[vdW-DF-cx] CoRuSi2 in P4/mmm, (110)-oriented surface, 6.1 Å film: mean density of states in a window of roughly ±0.2 eV centred on EF = 0.397 states/eV per atom
[PBEsol] BiMn in P6_3/mmc, (11-20)-oriented surface, 6.3 Å film: WF = 4.17 eV